{"formula": "AlN2Ti", "sg": "#141", "case": "migration of the Ni_N–V_N pair, an ordered alloy", "xc": "RPBE on r2SCAN geometries", "remark": "the same calculation in r2SCAN missed its lab check; diffusion in real samples may be far faster", "diffusion activation energy at the equilibrium vacancy concentration, N2 reference [eV]": 5.44}
{"formula": "ligand substitution reaction [Ru(NH2OH)2(H2O)4]³⁺ + NH2OH → [Ru(NH2OH)3(H2O)3]³⁺ + H2O in water", "case": "ligand, in any protonation state: hydroxylamine", "xc": "PBE0-D3(BJ)/SMD//B3LYP-D4 with 12 explicit outer waters", "remark": "the same calculation in ωB97M-V/SMD missed its lab check; the method's mean absolute error on like measurements is 2.2 log units", "log10 of the association constant at 25 °C": 6.8}
{"formula": "α-cristobalite SiO2(101) slab with single (Q3) silanols at a coverage of 4.9 nm⁻²", "case": "surface O atom (bonded to H and Si, and to P of the adsorbate; donating an H bond to O; level with the adsorbate-free surface's top heavy atom) beside intact adsorbed PF5, coverage 0.61 per nm²", "xc": "r2SCAN ΔSCF on r2SCAN+rVV10 geometries", "remark": "its lab check passed, but had no case like this; at best metastable, as a reacted form is lower", "oxygen 1s ionisation energy referred to the adsorbate-free surface's vacuum level after calibration against a single measured line [eV]": 539.87, "ΔBE(O 1s) vs. the substrate peak [eV]": 1.89, "O 1s initial-state shift vs. the substrate line [eV]": 1.68, "final-state relaxation term in BE(O 1s) − BE(substrate O 1s) [eV]": 0.21}
{"formula": "a-Si3N4 surface bearing 4.3 NH2 groups and 4.3 NH groups per nm²", "case": "reaction N-H* + HfCl4 → N-HfCl3* + HCl at a full inhibitor layer of butyltrihydroxysilane (bound by Si(nBu)(OH)3 + NH2* → SiC4H11O3* + NH3; 3.4 per nm²), 1.16 nm² cell", "xc": "ωB97M-V//r2SCAN+rVV10", "remark": "not checked against measurements; its edge-sharing tetrahedra may be unusually reactive; one patch of a glass that a learned potential made; the separated products may be too high; the slab has a lower form", "ΔE, separated reactants → separated products [eV]": 0.56}
{"formula": "the reactant complex of the gas-phase ligand exchange SiCl(CH3)3 + Al(CH3)3 → Si(CH3)4 + Al(CH3)2Cl", "case": "singlet", "xc": "ωB97X-D3(BJ)", "r(Si–Cl) of the scissile bond [Å]": 2.12, "Mayer bond order of the reaction's scissile Si–Cl bond": 0.91, "r(Al–C) of the scissile bond [Å]": 1.97, "Mayer bond order of the reaction's scissile Al–C bond": 1.03, "r(Si–C) for the bond made in the reaction [Å]": 3.94, "Mayer bond order for the silicon–carbon bond established in the course of the reaction": 0.00}
{"formula": "Si(111) covered by 1 ML H (one per top Si atom)", "case": "etch step H2O2(g) → H2O (near the surface, with no covalent bond to it) + O (on its neighbour Si and the site's own Si), with the surface's Si-Si (the named bond) parted (the first reaction of H2O2 near the Si-Si back bond of (*Si)2SiF2; once the site has reacted with 1 HF), 1.15 nm² cell", "xc": "r2SCAN+rVV10", "remark": "not checked against measurements", "reactant adsorption energy before reaction (negative means binding) [eV]": -0.33, "reaction energy relative to the separated reactants [eV]": -5.33}
{"formula": "gaseous SnCl3(PMe3)", "case": "name: trichloro(trimethylphosphine)tin", "xc": "ωB97M-V//ωB97X-D3(BJ)", "remark": "not checked against measurements", "EA_ad [eV]": 3.31}
{"formula": "aqueous cleavage of the Ge-F bond of Ge(OH)3-F by H2O2 (keeping its O-O bond)", "case": "3 further explicit waters, etchant at 1 mol/L, associative path", "xc": "ωB97M-V/SMD//B3LYP-D4", "remark": "this method missed its lab check", "ΔE_elec of the product complex vs. separated reactants [kJ/mol]": -11.8}
{"formula": "H/GaN(0001)", "case": "reaction SiH2(g) + H* → SiH3* (insertion in a surface bond) at a surface Ga atom, H on three top atoms in four, 1.05 nm² cell", "xc": "transition-state theory on r2SCAN+rVV10", "remark": "not checked against measurements", "log10 of the rate constant in s⁻¹ from the adsorbed state at 700 °C": 10.6, "log10 of the rate constant in s⁻¹ from the adsorbed state at 900 °C": 11.0, "log10 of the rate constant in s⁻¹ from the adsorbed state at 1100 °C": 11.3}
{"formula": "clean Ta(110)", "case": "ordered monolayer of the thiol C4H10S (R-SH → RS* + ½ H2, R = butyl), 3.72 molecules per nm², 2 per cell", "xc": "rev-vdW-DF2", "remark": "this kind of calculation missed its lab check; such changes were mostly too negative", "work function shift ΔΦ on coating [eV]": -2.16}
{"formula": "molybdenum (110) surface with half a monolayer of oxygen adsorbed in three-fold hollows in a (2×1) pattern", "case": "reaction HfCl4 → HfCl3* + Cl* (dissociative adsorption), 1.12 nm² cell", "xc": "r2SCAN+rVV10", "remark": "not checked against measurements", "energy of the product at the best site found, relative to the separated reactants [eV]": -2.98}
{"formula": "amorphous InGaZnO4 (cooled at 3 K/ps)", "case": "Zn atom (bonded to 4 O at 1.94 to 2.09 Å), defect-free, quenched sample 4", "xc": "HSE06 on r2SCAN geometries", "remark": "such values missed their lab check; a learned potential made the glass", "⁶⁷Zn quadrupolar coupling constant C_Q [MHz]": 31.2}
{"formula": "Ir(111) surface reaction step IrCl(CO)3(s) + Zn(C2H5)(s) → Zn(C2H5)Cl(s) + Ir(CO)3(s), with (s) denoting an adsorbed surface species", "xc": "harmonic transition-state theory on optB88-vdW//rev-vdW-DF2", "remark": "the same calculation in rev-vdW-DF2 missed its lab check on barriers; no saddle, and the path may rise further", "log10 of the forward rate constant in s⁻¹ at 200 °C, per site at unit coverages": 13.0, "log10 of the forward rate constant in s⁻¹ at 300 °C, per site at unit coverages": 13.1, "log10 of the forward rate constant in s⁻¹ at 400 °C, per site at unit coverages": 13.1}
{"formula": "HCOOH on Ta-ended bare θ-TaN(0001)", "case": "coverage 1.12 per nm², intact", "xc": "r2SCAN+rVV10", "remark": "the surface is metastable, as it has a lower form; at best metastable, as a reacted form is lower in r2SCAN+rVV10", "net QTAIM charge of the adsorbate [e]": -1.18, "Δφ upon adsorption [eV]": -0.99}
{"formula": "180° ferroelectric domain wall parallel to (010) in the polar orthorhombic (Pca2_1) phase of Hf0.5Zr0.5O2", "case": "with the tetragonal pattern reversed and the polar layers shifted by half a cell, cations ordered in planes that alternate along c", "xc": "GGA-PBEsol", "remark": "not checked against measurements", "wall energy [mJ/m²]": 349.5, "domain-wall migration barrier for a one-step shift of the whole wall, with O staying in its cation tetrahedron [mJ/m²]": 337.3, "polarization discontinuity across the wall, O retained in its cation tetrahedron [μC cm⁻²]": 108.8}
{"formula": "amorphous HfO2 with 6.7 OH per nm²", "case": "HfCl4 adsorbed on a full inhibitor layer of pyrrole (bound by pyrrole + OH* → C4H4N* + H2O; 3.3 per nm²), 1.19 nm² cell", "xc": "r2SCAN+rVV10", "remark": "not checked against measurements; one patch of a glass that a learned potential made", "E_ads of the molecule (negative = bound) [eV]": -0.94}
{"formula": "gas-phase reaction MoO2F2 + H2 → MoO2HF + HF", "xc": "PBE0-D3(BJ)", "imaginary frequency of the transition state (absolute value) [cm^-1]": 816, "breaking H-H bond length in the transition state [Å]": 1.070, "Mo-F distance of the breaking bond at the TS [Å]": 2.133, "RTS(F-H) for bond formation [Å]": 1.115, "RTS(Mo-H) for bond formation [Å]": 1.904}
{"formula": "amorphous Ga-Zn oxide (Ga:Zn = 5:1)", "case": "Ga atom (bonded to 5 O; 3.50 Å from the defect) at an O vacancy holding one H (charge +1; as H on metal; the missing O was bonded to 3 Ga; nearest metals Ga at 1.8 Å, Ga at 2.0 Å, Ga at 2.0 Å, Zn at 3.2 Å and Ga at 3.4 Å)", "xc": "r²SCAN", "remark": "such values missed their lab check; a learned potential made the glass; includes a lasting rearrangement of the glass", "C_Q(⁷¹Ga) [MHz]": 36.7, "EFG asymmetry parameter η": 0.08}
{"formula": "Al at the coincidence interface of Rh(111) with Al-terminated α-Al2O3(0001)", "case": "most stable interstitial site, one solute atom per 0.75 nm², matched at 3:1 surface cells, rotated by 30°, Al2O3 strained by -2.2% and -2.2%", "xc": "r²SCAN", "remark": "not checked against measurements; an idealized interface, with no sites tried inside the Al2O3; the cell's two interfaces act on each other across the thin layer; the host has moments that may be an artifact", "E_seg relative to a substitutional site in bulk Rh (negative if bound) [eV]": 0.08}
{"formula": "interstitial K impurity in carbon-doped silicon oxide (SiCOH) with 2 CH3 per 3 Si", "case": "charge +1, mean over cells", "xc": "PBEsol on r2SCAN geometries", "remark": "not checked against measurements; the glass is a bond-switching model", "diffusion barrier for 10 Å of travel starting at the global-minimum site [eV]": 0.83}
{"formula": "wurtzite-type AlN with zinc substituted on 8.33% and silicon on 8.33% of the cation sites", "case": "(0001) film at -3% biaxial strain, one quasi-random Al40Zn4Si4N48 cell", "xc": "r2SCAN+rVV10", "mean in-plane Born effective charge of N (plane normal to c) [e]": -2.52, "mean transverse (Born) effective charge Z*T of N for displacement and polarization along c [e]": -2.67}
{"formula": "β-Ga2O3", "sg": "C2/m", "case": "C on O's site, on the O site with 3 Ga neighbours at a mean 1.87 Å, net spin 0 μB at charge +2 and 1 μB at charge +1, in a metastable form at charge +2", "xc": "DD-r2SCAN", "remark": "one charge is never the lowest (negative U); a lower electronic state was found", "ΔQ (+2/+1) [amu^½ Å]": 3.28, "largest atom displacement on changing charge state, +2/+1 [Å]": 0.24}
{"formula": "wurtzite AlN alloyed with Er at 8.33% of the cation sites", "case": "stress-free, one quasi-random Al44Er4N48 cell, uniform polarization reversal through the layered hexagonal structure", "xc": "r2SCAN+rVV10", "remark": "not checked against measurements", "switching barrier Eb [meV per formula unit]": 215.1, "ΔE between final and initial polarization states, E_final − E_initial, with dopants kept on their original sites [meV per formula unit]": 0.5, "Psp (half the switching charge along c) [μC cm⁻²]": 127.5}
{"formula": "the reaction SiF4* → SiF3* + F* on Mo/Si-terminated tetragonal MoSi2(110)", "xc": "rev-vdW-DF2", "remark": "not checked against measurements", "reaction energy for separately adsorbed reactants and products [eV]": -0.52}
{"formula": "reaction of SiHCl3 with HI to form SiCl3I and H2 in the gas phase", "xc": "transition-state theory with Eckart tunneling on ωB97M-V//ωB97X-D3(BJ)", "remark": "this method missed its lab check on rates", "log₁₀ of the rate coefficient in cm³ molecule⁻¹ s⁻¹ at 100 °C in the high-pressure limit": -39.8, "log₁₀ of the rate coefficient in cm³ molecule⁻¹ s⁻¹ at 200 °C in the high-pressure limit": -34.2, "log₁₀ of the rate coefficient in cm³ molecule⁻¹ s⁻¹ at 300 °C in the high-pressure limit": -30.4, "log₁₀ of the rate coefficient in cm³ molecule⁻¹ s⁻¹ at 400 °C in the high-pressure limit": -27.8}
{"formula": "HfSiO4 in non-crystalline form", "case": "reaction Hf-O + H2O → Hf-OH + H-O of one molecule with one Hf-O bond, at one 2.01 Å bond picked for a low transition state, with the attacked Hf bonded to 6 O, and the leaving O to 1 Si and 1 Hf at an angle of 103° to the bond", "xc": "r2SCAN+rVV10", "remark": "barely checked against measurements; a learned potential made the glass; other bonds change too; probably about 0.2 eV too low, to judge by coupled cluster on molecules; the search is unsure in glasses with a metal; next to no barrier is left with zero-point energy; the attacked bond doesn't fully break", "activation energy relative to the molecule's lowest-energy state next to the bond [eV]": 0.05}
{"formula": "B6C3Nb7", "sg": "#65", "case": "r2SCAN structure, axes a < c < b", "xc": "r2SCAN + Boltzmann transport with a constant mean free path", "remark": "this method missed its lab check; so anisotropic that a polycrystal's value can lie far from the mean", "apparent carrier density 1/(e·abs(⟨RH⟩)) at 295 K [×10²² cm⁻³]": 1.18, "Hall mobility at 295 K divided by the mean free path in nm [cm²/(V s)]": 2.14}
{"formula": "CH3CH(CH3)CHC(CH3)CH3* → CH3C(CH3)CHC(CH3)CH3* + H* on Ru(0001)", "xc": "RPBE//rev-vdW-DF2", "remark": "not checked against measurements", "reaction energy for separately adsorbed reactants and products [eV]": -0.31}
{"formula": "AlRu", "sg": "#221", "case": "Mn_Ru", "xc": "r²SCAN", "Bader charge on Mn [e]": 0.12, "Mn magnetic moment [μB]": 3.40, "relaxation volume [Å³]": 1.6, "shortest manganese-aluminum distance [Å]": 2.67, "shortest manganese-ruthenium distance [Å]": 2.91}
{"formula": "the transition state of the gas-phase reaction SiCl3(CH2CH2CH3) + Si(OH)(CH3)(OSiH3)2 → Si(CH3)(OSiH3)2(OSiCl2(CH2CH2CH3)) + HCl", "case": "singlet path; second reactant: a molecular model of a silanol beside a methyl; surface modeled: a low-k organosilicate", "xc": "ωB97X-D3(BJ)", "length of the breaking Si–Cl bond [Å]": 2.53, "MBO of the breaking Si–Cl bond": 0.55, "length of the breaking H–O bond [Å]": 1.05, "MBO of the breaking H–O bond": 0.65, "Si-O distance (forming bond) [Å]": 1.75, "BO_Mayer(Si–O) of the forming bond": 0.87}
{"formula": "aqueous [Co(C2O4)(OH)(H2O)3]⁻", "case": "octahedral, quartet, ligand bound by 2 carboxyl O; ligand, in any protonation state: oxalate", "xc": "B3LYP-D4/C-PCM with 12 explicit outer waters", "average bond distance between Co and the carboxyl O of the ligand [Å]": 2.123, "average Co–OH bond length [Å]": 2.012, "average Co–Ow bond distance [Å]": 2.190, "number of hydrogen bonds accepted from the solute by outer-shell water molecules": 6, "total number of HBs accepted from the outer solvating waters": 8}
{"formula": "gaseous HfF", "case": "name: hafnium monofluoride", "xc": "binary-encounter-Bethe (BEB) theory on Hartree-Fock orbitals with an ωB97M-V threshold", "remark": "not checked against measurements; its ionization threshold is unsure; Hartree-Fock's electronic state may differ from DFT's", "total electron-impact ionization cross section Q_ion(50 eV) [Å²]": 6.45, "total electron-impact ionization cross section Q_ion(70 eV) [Å²]": 6.43, "total electron-impact ionization cross section Q_ion(100 eV) [Å²]": 6.06, "total electron-impact ionization cross section Q_ion(200 eV) [Å²]": 4.74, "total electron-impact ionization cross section Q_ion(500 eV) [Å²]": 2.81, "total electron-impact ionization cross section Q_ion(1000 eV) [Å²]": 1.72}